DFT results

Q: What does PBEsol ΔSCF on r2SCAN geometries give for Ge(Al) in α-Al2O3 (charge -1, atom: Al with 6 O at 1.90 to 1.93 Å, 2.8 Å from the defect) (remark: such values missed their lab check, which had only other elements)?
A: The Al 2p core-electron binding energy shift (ΔCEBE) relative to the pristine lattice is -0.58 eV.

Q: What does r2SCAN ΔSCF give for Vac(Al)–C(N) in wurtzite AlN [P63mc, No. 186] (charge -2, atom: Al with 3 N at 1.88 to 1.95 Å and 1 C at 1.92 Å, 1.9 Å from the defect) (remark: such values missed their lab check, which had only other elements)?
A: The Al 2p core-electron binding energy shift (ΔCEBE) relative to the pristine lattice is -1.30 eV, the initial-state component of the aluminum 2p XPS chemical shift, referenced to the defect-free host is -1.13 eV and the final-state contribution to the Al 2p core-level shift relative to the perfect crystal is -0.17 eV.

Q: What does PBEsol ΔSCF on HSE06 geometries give for an Al atom (bonded to 1 O at 1.81 Å and 3 N at 1.89 to 1.91 Å; 0.8 Å into the Al0.25Ga0.75N from the interface at the Ga face (0001) of Al0.25Ga0.75N) in a stack of Al2O3/Al0.25Ga0.75N(0001) interface (remark: atoms' shifts narrowly missed their lab check; one small model of the interface; the glass has partly ordered; the frozen core made Al's shifts 12% off in test molecules)?
A: The core-level shift (CLS) of Al 2p from its mean binding energy at interior sites of the Al0.25Ga0.75N is 0.29 eV, the initial-state component of the aluminum 2p chemical shift from the mean peak position inside the Al0.25Ga0.75N is 0.10 eV and the ΔBE(Al 2p) from final-state screening (vs. Al0.25Ga0.75N interior average) is 0.19 eV.